Calculations on Sc-substituted wurtzite AlN (20.8% cation-site substitution) (σ = 0, Al38Sc10N48 SQS (one configuration), homogeneous P reversal, wurtzite → h-BN-like → inverted wurtzite) with DFT-LDA (remark: the same calculation in r2SCAN+rVV10 missed its lab check; real films switch at far lower fields) yield an intrinsic coercive field from the path's steepest slope (forward) of 15.8 MV/cm and an intrinsic coercive field from the path's steepest slope (backward) of 15.7 MV/cm.
With r2SCAN meta-GGA, we obtain for K on Bi's site in Aurivillius-phase SrBi2Ta2O9 (Cmc21) (remark: this charge state isn't settled) a Bader charge of the K atom (defect charge +3) of 0.86 e, a Bader charge of the K atom (defect charge +2) of 0.86 e, a Bader charge of the K atom (defect charge +1) of 0.86 e and a Bader charge of the K atom (defect charge -2) of 0.85 e.
With r2SCAN meta-GGA, we obtain for Hf2Pd (Fd-3m) (r2SCAN structure) (remark: it has a gap, or nearly one, in some functional, so may be no metal) a mean Fermi velocity of 1.67 ×10⁵ m/s.
Calculations on gaseous GaCl2(NEt2)⁻ (doublet, anion of: dichloro(diethylamido)gallium) with ωB97X-D3(BJ) yield a zero-point energy of 3.825 eV.
Calculations on a surface F atom (bonded to Al; level with the adsorbate-free surface's top heavy atom; one of 3 alike) beside intact adsorbed HfCl4 on F/AlN(0001) at θ = 0.75 F per surface Al (adsorbed at a surface density of 1.00 × 10¹⁴ per cm²) with r2SCAN+rVV10 (remark: the slab has an unscreened polarization field; a bond of the surface opens) yield a bond length F-Al of 1.65 Å.
With r2SCAN with semicore states, we obtain for an O atom (bonded to 3 In and 1 Zn at 2.15 to 2.23 Å) in amorphous In-Ga-Zn-O (In:Ga:Zn = 2:2:1) (non-defective cell, melt-quench realization 7) (remark: such values missed their lab check; a learned potential made the glass) a quadrupole coupling C_Q of ¹⁷O of 2.14 MHz.
Calculations on the surface reaction between MoO2Cl2* and AlH2* giving AlH2Cl* and MoO2Cl* on molybdenum (110) with harmonic transition-state theory on r2SCAN+rVV10//rev-vdW-DF2 (remark: the same calculation in rev-vdW-DF2 missed its lab check on barriers; close to its periodic image, so may depend on the cell's size; only an estimate, as no saddle converged) yield a log10 of the forward rate constant in s⁻¹ (200 °C, per site at unit coverages) of 6.6, a log10 of the forward rate constant in s⁻¹ (300 °C, per site at unit coverages) of 7.7, a log10 of the forward rate constant in s⁻¹ (400 °C, per site at unit coverages) of 8.5 and a log10 of the backward rate constant in s⁻¹ (300 °C, per site at unit coverages) of 5.9.
Calculations on the gas-phase dissociation In(tBu)2⁺ → In(tBu)⁺ + tBu with ωB97M-V//ωB97X-D3(BJ) (remark: not checked against measurements) yield a dissociation energy at 0 K of 1.60 eV.
With r2SCAN+rVV10, we obtain for a shorted capacitor of tetragonal (P4mm) KNbO3 (001) between Al(001) electrodes (17 cation planes thick, ending in NbO2, fcc Al strained to fit the film, abrupt single-domain model, planes counted from the interface that the polarization points away from) (remark: not checked against measurements) an out-of-plane polar cation-anion offset in cation plane 7 of 0.16 Å, an out-of-plane polar cation-anion offset in cation plane 8 of 0.10 Å, an out-of-plane polar cation-anion offset in cation plane 9 of 0.15 Å, an out-of-plane polar cation-anion offset in cation plane 10 of 0.10 Å, an out-of-plane polar cation-anion offset in cation plane 11 of 0.14 Å and an out-of-plane polar cation-anion offset in cation plane 12 of 0.08 Å.
Calculations on an N atom (bonded to 3 Ru of the surface) of adsorbed atomic N on Ru(0001)-(2×2) with 0.25 ML of O in hcp sites (adsorbed at a surface density of 0.99 × 10¹⁴ per cm²) with PBEsol ΔSCF on r2SCAN+rVV10 geometries (remark: not checked against measurements) yield a core-level N 1s binding-energy shift (relative to N bonded to 3 H in gaseous NH3, after adding the adsorbate-free surface's work function) of -3.03 eV.
With r2SCAN+rVV10 with HSE06 band edges, we obtain for a Nb-on-W substitution in 2H-WS2 (optimal growth conditions for doping, Nb at -3.17 eV and W at -2.24 eV on a chemical-potential scale where the pure elements are 0) (remark: not checked against measurements) a formation energy with Fermi level at valence band top (charge -1) of 0.20 eV and a formation energy with Fermi level in mid gap of -0.59 eV.
With r2SCAN+rVV10//rev-vdW-DF2, we obtain for the reaction Nb(N(CH3)2)5* + H* → Nb(N(CH3)2)4* + HN(CH3)2* on Si-terminated NbSi2(10-12) (remark: the same calculation in rev-vdW-DF2 missed its lab check; the saddle is only one stage's, and another may be higher; DFT didn't follow the whole path) an activation barrier from the separately adsorbed reactants of 0.45 eV.
Calculations on a C atom (bonded to H, O and 2 C; one of 4 alike) of intact adsorbed Ti(OiPr)4 on NH2/NH-terminated β-Si3N4(0001) with 6.0 NH2 nm⁻² and 6.0 NH nm⁻² (adsorbed at a surface density of 0.67 × 10¹⁴ per cm²) with PBEsol ΔSCF on r2SCAN+rVV10 geometries (remark: not checked against measurements) yield a core-level C 1s binding-energy shift (relative to C bonded to H, O and 2 C in gaseous Ti(OiPr)4) of -1.19 eV.
With scalar-relativistic Hartree-Fock, we obtain for the isolated neutral Al–Hg diatomic system (lowest-energy state found, zero impact parameter, as a function of c.m. collision energy) (remark: not checked against measurements) a distance of closest approach (at 1 eV) of 2.292 Å, a distance of closest approach (at 3 eV) of 1.982 Å, a distance of closest approach (at 10 eV) of 1.649 Å, a distance of closest approach (at 30 eV) of 1.353 Å, a distance of closest approach (at 100 eV) of 1.062 Å and a distance of closest approach (at 300 eV) of 0.816 Å.
With transition-state theory on r2SCAN+rVV10, we obtain for tetrakis(dimethylamido)hafnium adsorbed on a full inhibitor layer of trimethoxy(propyl)silane (bound by Si(nPr)(OMe)3 → SiC5H13O2* + CH3O*; 1.7 per nm²), less one molecule per cell, on clean (100) surface of TiN (surface cell area 1.78 nm², p = 10 Pa) (remark: not checked against measurements; its electronic state is in doubt; with estimated vibrations) a log10 of the equilibrium fractional coverage by the intact molecule, ignoring reactions (250 °C) of -5.5.
With rev-vdW-DF2//r2SCAN+rVV10, we obtain for the reaction O-SiMe3* + H2O → O-H* + SiMe3(OH) (inhibitor's displacement; following O-H* + SiMe3(NMe2) → O-SiMe3* + HNMe2; the grafted Si is bonded to one O of the surface) on hydroxylated α-Al2O3(0001), with 15.3 bridging OH per nm² (1.37 nm² cell) (remark: not checked against measurements) an adsorption energy before reaction (negative if bound) of -0.61 eV and a reaction energy (from the separated reactants to the separated products, at the best site found) of 0.02 eV.
With PBE0-D3(BJ)//ωB97X-D3(BJ), we obtain for F atom elimination from ZrF4(AsH3) upon gas-phase electron capture to leave the ZrF3(AsH3)⁻ anion (remark: not checked against measurements) a thermochemical threshold energy at 0 K of 5.85 eV.
Calculations on the C interstitial in Al7BN8 (No. 8) (atomically ordered alloy) with DD-RSH-CAM (remark: a lower state may be missing; this method missed its lab check) yield a highest stable charge of 4 e and a lowest stable charge of -2 e.
Calculations on Ce-doped t-Hf0.5Zr0.5O2 (P42/nmc, 6.25% Ce on cation sites) (coherent with the (111) plane of the polar phase at -1% biaxial strain, in its own most stable orientation, one SQS supercell (Hf15Zr15Ce2O64)) with r2SCAN meta-GGA (remark: not checked against measurements) yield a shortest edge of the pseudocubic cell of 5.088 Å, a middle edge of the pseudocubic cell of 5.095 Å and a longest edge of the pseudocubic cell of 5.241 Å.
Calculations on the gas-phase reaction Si(nPr)Cl3 + NH3 → Si(nPr)Cl2(NH2) + HCl with r2SCAN-D4//PBE0-D3(BJ) yield a reaction enthalpy at 298 K of 29.4 kJ/mol.
Calculations on SiGe (F-43m) with 6.25% of the Ge atoms replaced by Bi (1.5×10²¹ cm⁻³) (neutral dopants arranged periodically in an ordered alloy, cell fixed to the undoped r2SCAN cell) with r2SCAN meta-GGA (remark: not checked against measurements; rough, as the carriers share unlike valleys) yield a mean linear lattice strain if the cell were freed of 0.656 %, a linear lattice strain per dopant density of 4.48 Å³ and a calculated change in the band gap from the dopants' lattice strain alone of 0.030 eV.
Calculations on the etch step (*Si)SiF3 + HF(g) → *SiH + SiF4(g) (HF breaking the last Si-Si back bond; once the site has reacted with 2 HF) on (110)-oriented silicon in which every top surface atom carries one H atom (A_cell = 1.25 nm²) with HSE06-D3(BJ)//r2SCAN+rVV10 (remark: r2SCAN+rVV10 missed its lab check on barriers) yield an activation barrier (from the adsorbed state) of 1.74 eV and a transition-state energy (relative to the separated reactants) of 1.56 eV.
With HSE06 on r2SCAN geometries, we obtain for LiNbO3 (R3c) (LiNbO3-type structure, in tension along [0001], other stresses relaxed) (remark: past the first instability in r2SCAN; on a coarse k-mesh that may miss the band edges) a band gap (at r2SCAN's highest stress) of 5.12 eV.
Calculations on a top Mg atom (originally bonded to 5 Cl) carrying 1 en (en = ethylenediamine) on MgCl2(10-14) (1.56 nm² cell) with r2SCAN+rVV10 yield a Bader charge of the Mg atom of 1.74 e, a total Bader charge of the ligands of 0.03 e, an outward displacement of the Mg atom of 0.21 Å, a length of the Mg atom's shortest bond to the surface of 2.40 Å and a number of the Mg atom's remaining bonds to the surface of 5.